DFT results

Si0.5Ge0.5(100), with OH on each dimer's Si and H on its Ge, on alternate sides of the row, recoil ejection of GeH from the surface, kick along the outward normal to the group GeH as a whole, which has 1 Ge-Ge and 2 Ge-Si bonds to the surface and whose Ge lies 2.12 Å below the highest atom, 1.22 nm² cell at 0 K, one trajectory after a recoil of 8.166 eV by r²SCAN molecular dynamics → z(11.8 fs) − z(0) for GeH 0.530 angstrom, z(23.8 fs) − z(0) for GeH 1.02 angstrom, z(38.8 fs) − z(0) for GeH 1.52 angstrom, z(57.32 fs) − z(0) for GeH 2.00 angstrom, z(82.86 fs) − z(0) for GeH 2.52 angstrom, z(112.17 fs) − z(0) for GeH 3.02 angstrom